Calculated properties

* D022 Al3Nb [I4/mmm], D022 structure: r2SCAN + Boltzmann transport (remark: this method missed its lab check) phonon-limited resistivity at 673 K (along a) 59.5 μΩ cm, phonon-limited resistivity at 673 K (along c) 37.1 μΩ cm, phonon-limited resistivity at 673 K (averaged over directions) 49.5 μΩ cm
* RhMg2 [I4/mmm]: r2SCAN + Boltzmann transport (remark: this method missed its lab check) phonon-limited resistivity at 673 K (along a) 16.4 μΩ cm, phonon-limited resistivity at 673 K (along c) 11.5 μΩ cm, phonon-limited resistivity at 673 K (averaged over directions) 14.3 μΩ cm
* TaPd2 [Immm]: r2SCAN + Boltzmann transport (remark: this method missed its lab check; the phonons aren't converged) phonon-limited resistivity at 673 K (along a) 29.8 μΩ cm, phonon-limited resistivity at 673 K (along b) 27.3 μΩ cm, phonon-limited resistivity at 673 K (along c) 68.3 μΩ cm, phonon-limited resistivity at 673 K (averaged over directions) 35.4 μΩ cm
* Co2ZrSi2 [I4/mmm]: r2SCAN with spin–orbit coupling + Boltzmann transport (remark: the same calculation in r2SCAN missed its lab check) phonon-limited resistivity at 673 K (along a) 44.7 μΩ cm, phonon-limited resistivity at 673 K (along c) 18.9 μΩ cm, phonon-limited resistivity at 673 K (averaged over directions) 30.7 μΩ cm
* Mo2CoB2 [Immm]: PBEsol + Boltzmann transport (remark: the same calculation in r2SCAN missed its lab check) phonon-limited resistivity at 673 K (along a) 51.6 μΩ cm, phonon-limited resistivity at 673 K (along b) 38.3 μΩ cm, phonon-limited resistivity at 673 K (along c) 65.6 μΩ cm, phonon-limited resistivity at 673 K (averaged over directions) 49.4 μΩ cm
* o-RuScSi: RPBE + Boltzmann transport (remark: the same calculation in r2SCAN missed its lab check; the mean free path is too short for Boltzmann transport to be reliable) phonon-limited resistivity at 673 K (along a) 323 μΩ cm, phonon-limited resistivity at 673 K (along b) 104 μΩ cm, phonon-limited resistivity at 673 K (along c) 184 μΩ cm, phonon-limited resistivity at 673 K (averaged over directions) 165 μΩ cm
* CaAg2Ge2 [I4/mmm]: RPBE + Boltzmann transport (remark: the same calculation in r2SCAN missed its lab check) phonon-limited resistivity at 673 K (along a) 42.8 μΩ cm, phonon-limited resistivity at 673 K (along c) 21.4 μΩ cm, phonon-limited resistivity at 673 K (averaged over directions) 32.1 μΩ cm
* CrB-type ScSi: r2SCAN + Boltzmann transport (remark: this method missed its lab check) phonon-limited resistivity at 673 K (along a) 117 μΩ cm, phonon-limited resistivity at 673 K (along b) 74.9 μΩ cm, phonon-limited resistivity at 673 K (along c) 21.8 μΩ cm, phonon-limited resistivity at 673 K (averaged over directions) 44.3 μΩ cm
* TiB [Pnma]: RPBE + Boltzmann transport (remark: the same calculation in r2SCAN missed its lab check) phonon-limited resistivity at 673 K (along a) 71.9 μΩ cm, phonon-limited resistivity at 673 K (along b) 27.9 μΩ cm, phonon-limited resistivity at 673 K (along c) 63.3 μΩ cm, phonon-limited resistivity at 673 K (averaged over directions) 45.8 μΩ cm
* hcp Ca: PBEsol + Boltzmann transport phonon-limited resistivity at 673 K (along a) 19.8 μΩ cm, phonon-limited resistivity at 673 K (along c) 17.0 μΩ cm, phonon-limited resistivity at 673 K (averaged over directions) 18.8 μΩ cm
* InTi2C MAX phase: r2SCAN + Boltzmann transport (remark: this method missed its lab check) phonon-limited resistivity at 673 K (along a) 23.0 μΩ cm, phonon-limited resistivity at 673 K (along c) 111 μΩ cm, phonon-limited resistivity at 673 K (averaged over directions) 31.3 μΩ cm
* Ni2SrGe [P63/mmc]: RPBE + Boltzmann transport (remark: the same calculation in r2SCAN missed its lab check) phonon-limited resistivity at 673 K (along a) 20.9 μΩ cm, phonon-limited resistivity at 673 K (along c) 260 μΩ cm, phonon-limited resistivity at 673 K (averaged over directions) 30.2 μΩ cm